First-principles data

DFT-r2SCAN run on Ti3Sn [Pm-3n] finished: largest atomic moment = 0.84 μB, magnetisation = 0.56 T, size of the spin polarisation at Fermi level = 2 %, lead of parallel spins over the best other order = 19 meV per magnetic atom
DFT-r2SCAN run on delafossite CuInO2 [R-3m], (01-12) surface finished: surface energy = 0.80 J/m²
r2SCAN+rVV10 run on In5SnSb3Te [C2221] finished: net magnetic moment = 0.00 μB per atom
DFT-PBEsol run on La4GeTe3 [Cmmm] finished: density = 6.55 g/cm³, energy above competing phases = 4 meV/atom, states at Fermi level = 0.43 per eV per atom